First-principles data

r2SCAN gives Ti<sub>3</sub>CrIr<sub>12</sub> (space group P4/mmm, tetragonal) a mean atomic volume of 14.1 Å³ per atom.